First-principles data

1. Ta3NbO10 (#6): r²SCAN+rVV10 (remark: doubtful: it includes the strain energy of another functional's geometry) energy of mixing ΔE_mix (reference states: Ta2O5 and Nb2O5, both in space group Pbam) 0.774 meV per atom